First-principles data

decomposition of chemisorbed or physisorbed Ti(NH2)Br to surface-bound Ti(NH2) and Br on N/Ti-terminated TiN(100) | harmonic transition-state theory on rev-vdW-DF2 (remark: this method missed its lab check on barriers) | log10 of the forward rate constant in s⁻¹ at 200 °C -3.0 | log10 of the forward rate constant in s⁻¹ at 300 °C 0.0 | log10 of the forward rate constant in s⁻¹ at 400 °C 2.0 | log10 k_b (s⁻¹ per site, unit coverages) at 300 °C 13.1
monoclinic Hf0.5Zr0.5O2 (P21/c) with uncompensated O vacancies on 3.12% of O sites, epitaxial constraint: polar phase (111), biaxial strain 0%, orientation of lowest energy for this phase, 1 SQS, Hf16Zr16O62 | r2SCAN+rVV10 (remark: not checked against measurements; the monoclinic phase is strongly distorted) | min(a_pc, b_pc, c_pc) 5.076 angstrom | median of the three pseudocubic lattice parameters 5.177 angstrom | long-axis lattice parameter of the pseudocubic cell 5.374 angstrom
3C-CSi in F-43m, cubic, Sn_C | DD-RSH-CAM | 300 K emission peak width (FWHM) for capture of a CBM electron by the +1 charge state 0.43 eV
Si0.5Ge0.5(100), with OH on each dimer's Si and H on its Ge, on alternate sides of the row, etch step (*Ge)(*GeH)(*Si)Si(OH) + H2O(g) + H2O(g) → (*Ge)(*GeH)Si(OH)2 + *SiH + H2O(g) (H2O breaking the Si-Si back bond, with a second H2O as the proton's relay), at the Si that starts bonded to O at 1.66, Si at 2.36, Ge at 2.40 and Ge at 2.47 Å, whose 2.36 Å bond breaks, 1.22 nm² cell | transition-state theory on HSE06-D3(BJ)//r2SCAN+rVV10 with a ωB97M-V cluster correction (remark: r2SCAN+rVV10 missed its lab check on barriers; one random arrangement of the alloy) | log10(k/s⁻¹) for barrier crossing from the adsorbed state at 25 °C -18.0 | log10(k/s⁻¹) for barrier crossing from the adsorbed state at 250 °C -5.6 | log10(k/s⁻¹) for barrier crossing from the adsorbed state at 600 °C 1.0
an O vacancy holding one H in amorphous InGaZnO4 (cooled at 270 K/ps), mean over sites, Fermi level at the conduction band minimum, against ½O2 and ½H2 | HISS (remark: a learned potential made the glass; not checked against measurements) | charged-state formation energy (q = +1) 3.76 eV
hydroxylated monoclinic ZrO2(-111) surface (4.5 bridging OH/nm²), surface Zr atom (bonded to 7 O and H, and to Si of the adsorbate; 1.2 Å below the adsorbate-free surface's top heavy atom) beside reacted SiH2I2 (split into SiH2 (on O and Zr), I (on Zr) and I (with no bond to the surface)), adsorbed at a surface density of 0.75 × 10¹⁴ per cm² | r2SCAN ΔSCF on r2SCAN+rVV10 geometries (remark: its lab check passed, but had no case like this; other products may be lower; less sure, as electrons probably drifted into a level that the hole pulls down; less sure for a transition metal in a compound) | ΔBE(Zr 3d5/2) vs. the substrate peak 0.27 eV | Zr 3d5/2 core-level shift from the substrate line (final-state part only) 0.00 eV
reaction Al(CH3CH(CH2)CH3)2(EtCp)* → Al(CH3CH(CH2)CH3)(EtCp)* + CH3CH(CH2)CH3* on Al-terminated RuAl(100) | RPBE//rev-vdW-DF2 (remark: this method puts whole depositions too far uphill) | reaction energy at infinite separation of the adsorbed species -0.12 eV
conversion of adsorbed CH3C(C)C(CH2)CH2 and adsorbed oxygen into adsorbed CH3C(C)C(CH)CH2 and adsorbed OH on Ru(10-15) | RPBE//rev-vdW-DF2 (remark: not checked against measurements) | reaction energy at infinite separation of the adsorbed species 0.67 eV
zinc-blende GaAs in F-43m, Cr on Ga's site, charge -1, 4 unpaired electrons, no free-carrier scattering | HSE06 (partly with r2SCAN force constants) + T-matrix and Boltzmann transport (remark: the same calculation in r2SCAN missed its lab check on dopants that give free carriers; the defect's scattering is probably a little low; leaves out scattering by the defect's spin or reorientation; rough, as its electronic state depends on the k-points) | 300 K lattice thermal conductivity at a defect density of 1E17 cm-3 45.8 W/m-K | lattice thermal conductivity at 300 K for a defect concentration of 1 × 10¹⁸ cm⁻³ 43.4 W/m-K | lattice thermal conductivity (LTC) with 1 × 10^19 defects/cm^3 at T = 300 K 33.8 W/m-K | lattice thermal conductivity at 300 K for a defect concentration of 1 × 10²⁰ cm⁻³ 18.3 W/m-K | lattice thermal conductivity at 300 K for a defect concentration of 1 × 10²¹ cm⁻³ 6.39 W/m-K
wurtzite ZnO in P63mc, Ag on Zn's site, charge +1, spin 1, about Cs symmetry, nucleus: Zn with 4 O at 1.95 to 2.03 Å, 3.24 Å from the atom with the most spin | r2SCAN on HSE06 geometries | eQV_zz/h (⁶⁷Zn) 12.5 MHz | spin-up minus spin-down electron count in the atom's Voronoi cell 0.007 electrons
gaseous TeMe, name: methyltellurium | CCSD(T)//ωB97X-D3(BJ) (remark: not checked against measurements) | vertical ionization potential 8.32 eV | adiabatic ionisation potential (AIP) 8.33 eV | electron affinity (vertical) 1.64 eV | AEA 1.67 eV | E(neutral) − E(anion) at the anion's equilibrium geometry 1.68 eV
BPSG with an atomic ratio B:P:Si = 3:2:14 (modeled as Si28B6P4O75), one triplet O2 molecule | rev-vdW-DF2 on r2SCAN+rVV10 geometries (remark: not checked against measurements; the glass is a bond-switching model; the search can miss sites where the gas takes an electron or reacts) | solution energy at the most stable site (relative to the free gas, negative if bound, median of 5 cells) -0.23 eV
gas-phase addition pathway from RuO4 + HCHO to RuO2(HCOO)(OH) | ωB97X-D3(BJ) (remark: spin-contaminated) | entropy change from separated reactants to the transition state on the singlet potential energy surface at 298 K and 1 bar -127.2 J/(mol K) | change in zero-point energy on going from the free reactants to the singlet transition state -7.9 kJ mol⁻¹
non-crystalline In-Ga oxide of metal composition In:Ga = 1:5, Ga atom (bonded to 5 O; to 6 O without the defect; 3.89 Å from the defect) at an O vacancy (charge 0; the missing O was bonded to 2 In and 2 Ga; nearest metals In at 2.0 Å, In at 2.0 Å, Ga at 2.1 Å, Ga at 2.5 Å and Ga at 3.1 Å) | LAK on r2SCAN geometries (remark: such values missed their lab check; a learned potential made the glass) | C_Q(⁷¹Ga) 11.1 MHz
gas-phase HfF2Cl2 fragmenting into HfFCl2 and atomic fluorine | B2GP-PLYP-D3(BJ)//ωB97X-D3(BJ) (remark: not checked against measurements) | energy required to break the bond at T = 0 K 6.87 eV
amorphous HfO2 with 6.7 OH per nm², methoxo(methyl)bis(methylcyclopentadienyl)hafnium adsorbed on a full inhibitor layer of (dimethylamino)trimethylsilane (bound by SiMe3(NMe2) + H* → SiC3H9* + C2H7N; 2.5 per nm²), 1.19 nm² cell | transition-state theory on HSE06-D3(BJ)//r2SCAN+rVV10 (remark: not checked against measurements; one patch of a glass that a learned potential made; with estimated vibrations) | k_B T² d ln k_des/dT for molecular desorption at 250 °C 0.82 eV | log10 of the rate constant for non-dissociative desorption in s⁻¹ at 150 °C 9.0 | log10 of the rate constant for non-dissociative desorption in s⁻¹ at 250 °C 10.8 | log10 of the rate constant for non-dissociative desorption in s⁻¹ at 350 °C 12.1
amorphous In-Ga-Zn oxide (In:Ga:Zn = 4:1:1), In atom (neighbours O at 2.11, 2.11, 2.20, 2.21, 2.27 and 2.38 Å; nearest metal In at 3.30 Å; 2.59 Å from the defect) at interstitial H (charge +1; as a hydroxyl; nearest metals In at 2.3 Å, In at 2.6 Å, Zn at 2.6 Å, In at 2.6 Å and In at 2.8 Å) | r2SCAN ΔSCF (remark: not checked against measurements; a learned potential made the glass; without the cell's charged background, about 0.2 eV higher per unit of positive charge) | ΔBE(In 3d) relative to the In mean in the defect-free film -0.21 eV
Pca2₁ Hf0.5Zr0.5O2 with 6.25% Ga on cation sites, compensated by vacancies on 1.56% of O sites, (001) thin film, in-plane biaxial strain -3%, one Hf15Zr15Ga2O63 quasirandom supercell, homogeneous ferroelectric switching along the Pbcm path in which O²⁻ penetrates the cation planes | DFT (r2SCAN) (remark: the same calculation in r2SCAN+rVV10 missed its lab check; real films switch at far lower fields) | forward-switching intrinsic E_c, from the steepest gradient of the energy–polarization path 13.9 MV/cm | intrinsic coercive field for backward switching, from the steepest slope of the energy path 12.8 MV/cm
interstitial C near the interface of SiO2 on the polar faces of 4H-SiC, 2.2 Å into the amorphous SiO2 from interface 2, the C face, (000-1), of 4H-SiC against SiO2, bonded to 2 O + 1 Si at charge +2, bonded to 1 O + 2 Si at charge -2 | TASK (remark: one site in one model; one charge is only metastable; the same calculation in HSE06 missed its lab check) | (-1/-2) charge transition level above the VBM of 4H-SiC 3.75 eV
the product complex of the gas-phase protolysis RhCl3 + HI → RhCl2I + HCl, singlet | ωB97M-V//ωB97X-D3(BJ) (remark: not checked against measurements; a ground state's spin is unsure) | H − H(separated reactants) at 298 K -101.0 kJ mol⁻¹
amorphous In-Zn oxide (In:Zn = 1:5), O atom (bonded to 4 Zn; 3.58 Å from the defect) at an O vacancy (charge 0; the missing O was bonded to 1 In and 3 Zn; nearest metals Zn at 1.6 Å, Zn at 1.7 Å, In at 2.2 Å, Zn at 2.6 Å and Zn at 3.1 Å) | DFT (r2SCAN) (remark: such values missed their lab check; a learned potential made the glass) | C_Q (e²qQ/h) of ¹⁷O 2.67 MHz | asymmetry η_Q of the quadrupole coupling tensor 0.71
the reaction cyclo[CCCH2CH2CH(O)CHCH2CH2]* → cyclo[CCCH2CH2CCH(O)CH2CH2]* + H* on Ir(211) | rev-vdW-DF2 (remark: this method missed its lab check) | forward barrier E_a,fwd, referenced to the adsorbed reactant 0.85 eV
CH2C_ads on molybdenum (111) | optB88-vdW//rev-vdW-DF2 (remark: the same calculation in rev-vdW-DF2 missed its lab check) | formation energy referenced to gas-phase CH4 and H2 1.43 eV
p(2×2) asymmetric-dimer reconstruction of clean Si(100), Hf atom (bonded to 4 Cl, and to 2 Si of the surface) of intact adsorbed HfCl4, adsorbed at a surface density of 0.85 × 10¹⁴ per cm² | HSE06 ΔSCF on r2SCAN+rVV10 geometries (remark: its lab check passed, but had no case like this; its calibration, in a metal, may not carry over; at best metastable, as a reacted form is lower; less sure, as electrons probably drifted into a level that the hole pulls down; less sure for a transition metal in a compound) | Hf 4f7/2 BE (vs. E_vac of the adsorbate-free surface, one-point calibration to experiment) 22.24 eV
gaseous Ru(MeCp)(dmpd), name: (2,4-dimethylpentadienyl)(methylcyclopentadienyl)ruthenium | binary-encounter-Bethe (BEB) theory on Hartree-Fock orbitals with an ωB97M-V threshold (remark: not checked against measurements; Hartree-Fock's electronic state may differ from DFT's) | electron-impact total ionization cross section (TICS) at 50 eV 34.0 Å² | electron-impact total ionization cross section (TICS) at 70 eV 36.0 Å² | electron-impact total ionization cross section (TICS) at 100 eV 35.0 Å² | electron-impact total ionization cross section (TICS) at 200 eV 27.9 Å² | electron-impact total ionization cross section (TICS) at 500 eV 16.4 Å² | electron-impact total ionization cross section (TICS) at 1000 eV 9.93 Å²
crystalline ScF3 in Pm-3m, etch reaction ScF3(s) + CO(g) → ScF3(CO)(g) | r2SCAN+rVV10 | overall reaction energy per removed atom 3.14 eV
atomic C adsorbed on Mo/Si-terminated tetragonal MoSi2(110) | optB88-vdW//rev-vdW-DF2 (remark: the same calculation in rev-vdW-DF2 missed its lab check) | formation energy referenced to gas-phase CH4 and H2 1.38 eV
β-phase Si3N4(0001) with surface group densities of 6.0 nm⁻² (NH2) and 6.0 nm⁻² (NH), reaction N-WF5* + NH3 → N-WF4(NH2)* + HF (co-reactant's ligand exchange; following N-H* + WF6 → N-WF5* + HF; the grafted W is bonded to one N of the surface; one surface proton has also moved), periodic surface cell, 1.50 nm² | r2SCAN+rVV10 (remark: not checked against measurements) | energy of adsorption before reaction, with negative values for bound states -0.48 eV | reaction energy after desorption of the gaseous product, relative to the separated reactants 0.70 eV | E(separated products, best site found) − E(separated reactants) 0.64 eV | reaction energy to the adsorbed product state, referenced to the separated reactants, before desorption 0.07 eV | desorption energy of the gaseous product 0.63 eV
alpha-Al2O3 in R-3c, rhombohedral, Cl_O–N_O pair, charge 0, atom: N with 4 Al at 1.83 to 1.92 Å, part of the defect | HSE06 ΔSCF on r2SCAN geometries (remark: such values missed their lab check) | N 1s BE shift referenced to the nitrogen-on-oxygen defect with charge -1 0.61 eV
polar orthorhombic (Pca2_1) HfO2, Y on 3.12% of cation sites, Gd on 3.12% of cation sites, compensating O vacancies on 1.56% of O sites, zero external stress, single Hf30YGdO63 SQS cell, concerted ferroelectric switching via tetragonal geometry | HSE06 on r2SCAN+rVV10 geometries (remark: the tetragonal structure is distorted; 4f levels left out) | computed VBM–CBM gap (at the transition state) 5.44 eV
the gas-phase dissociative electron attachment e⁻ + Cu(OH)(dmap) → Cu(OH)⁻ + dmap, dmap: 1-dimethylamino-2-propoxo | r2SCAN-D4//ωB97X-D3(BJ) (remark: not checked against measurements) | minimum energy thermochemically required for the reaction at 0 K 2.22 eV
gas-phase GeH2(C2H4) fragmenting into GeH(C2H4) and atomic hydrogen | CCSD(T)//ωB97X-D3(BJ) (remark: not checked against measurements) | energy required to break the bond at T = 0 K 2.93 eV